Simulation summary

Calculations on orthorhombic CuMo₃ (Immm) (cell parameters taken from Mo₃Ag) with r2SCAN yield a resistivity at 300 K of 35.5 μΩ cm.
Calculations on trigonal PtZrHfSe₆ (P3m1) (+1% equibiaxial strain in (0001)) with r2SCAN+rVV10 yield an energy relative to the unstrained cell of 2.319 meV/atom and a mean in-plane stress, positive in tension of 1.525 GPa.
Calculations on monoclinic CdSnPb₂Se₄ (Pm) with WC yield a hole mass (harmonic mean over directions) of 0.435 m_e.
Calculations on rhombohedral thallium bismuth sulfide (TlBiS₂) (R3̄m) with AM05 yield a formation energy of -0.50 eV/atom.
With rMS-RPBEl, we obtain for Ni2Sn3 (P63/mmc) a formation energy of -0.25 eV/atom.
With HSE06, we obtain for hexagonal Zn₃Pt₂Sr (P6/mmm) (+1.12% shear deformation between [112̄0] and [11̄00]) a theoretical band gap of 0.00 eV.
With PET-OMAD-S (machine-learned potential), we obtain for NiBi2 (C2/m) (remark: without LO-TO splitting) a highest zone-center phonon of 207 cm-1.
With r2SCAN, we obtain for orthorhombic Pd₃Pt (Cmmm) a density of states within about 0.2 eV of the Fermi level of 1.941 states/eV per atom, a mean Fermi velocity of 2.706 10⁵ m/s, a shear modulus (Hill average) of 50.64 GPa, a Young's modulus (Hill average) of 140.6 GPa, a Poisson's ratio (Hill average) of 0.388 and a longitudinal speed of sound in a polycrystal of 4.410 km/s.
With SevenNet-l3i5+D3(BJ) (machine-learned potential), we obtain for triclinic Hg₃GeO₄ (P1) a lowest optical phonon at the zone centre (negative if imaginary) of 38.58 cm⁻¹.
Calculations on tetragonal Ga₂Ca₃O₆ (I4/mmm) with AM05 yield an electron effective mass of 0.38 m_e.
Calculations on orthorhombic CuAlWNb (Pmm2) with r2SCAN yield a volume of 15.2 Å³/atom.
Calculations on rhombohedral AlLuLa₂O₆ (R3̄) with PBEsol yield a shear modulus (Hill average) of 35.90 GPa, a Young's modulus (Hill average) of 100.4 GPa, an elastic constant C11 of 278.4 GPa, an elastic constant C12 of 133.9 GPa and an elastic constant C13 of 99.51 GPa.
With PBEsol, we obtain for AuAgF6 (R-3) a formation energy of -1.05 eV/atom.
Calculations on orthorhombic Tl₂Au₄SbBi (Fmmm) with rMS-RPBEl (remark: doubtful: it includes the strain energy of another functional's geometry) yield a formation energy of -0.01 eV/atom.
With HSEsol, we obtain for tetragonal ZnRu₄La₂Ge₃ (P4̄m2) a density of states within about 0.2 eV of the Fermi level of 0.291 states/eV per atom.
With PET-OMat-S (machine-learned potential), we obtain for cubic AgZnSrBa (F4̄3m) a shear modulus (Hill average) of 13.99 GPa, a Young's modulus (Hill average) of 35.05 GPa, an elastic constant C11 of 41.13 GPa, an elastic constant C12 of 14.80 GPa, an elastic constant C44 of 14.58 GPa and a Poisson's ratio (Hill average) of 0.252.
Calculations on rhombohedral SrBaSbI (R3m) with optB88-vdW yield an elastic constant C13 of 16.14 GPa, an elastic constant C33 of 33.34 GPa, an elastic constant C44 of 16.04 GPa, a Poisson's ratio (Hill average) of 0.254, a longitudinal speed of sound in a polycrystal of 3.079 km/s and a transverse speed of sound in a polycrystal of 1.768 km/s.
Calculations on NaMgIrH6 (F-43m) with r2SCAN yield a lowest optical phonon at the zone centre (negative if imaginary) of 134.4 cm⁻¹, a mean electronic relative permittivity of 3.970, a long-wavelength refractive index (mean over directions) of 1.992 and a birefringence (extraordinary less ordinary index) of 0.000.
With r2SCAN, we obtain for TaAu5 (C2/m) (+1.5% biaxial strain in the (001) plane) a volume of 17.8 Å³/atom.
With PBEsol, we obtain for rhombohedral ordered Sn₀.₈₇₅Si₀.₁₂₅ (R3m) (remark: without LO-TO splitting) a highest zone-center phonon of 310 cm-1.
Calculations on monoclinic Ge₂S₃ (C2/m) with rVV10 (remark: doubtful: it relaxed to a cell whose proportions differ from the given one's by over 8%) yield a bulk modulus of 42 GPa.
Calculations on BaIrNiCu (R3m) (-0.8% biaxial strain in the (0001) plane) with HSE06 yield a volume of 20.6 Å³/atom.
Calculations on V2Pd (C2/m) with r2SCAN yield a density of states within about 0.4 eV of the Fermi level of 0.997 states/eV per atom.
Calculations on tetragonal ordered Mg₀.₂₅Hg₀.₇₅O (I4/mmm) with MACE-MPA-0 (machine-learned potential) yield an elastic constant C44 of 36.39 GPa, a Poisson's ratio (Hill average) of 0.393, a longitudinal speed of sound in a polycrystal of 3.653 km/s, a transverse speed of sound in a polycrystal of 1.536 km/s and an elastic Debye temperature of 213.2 K.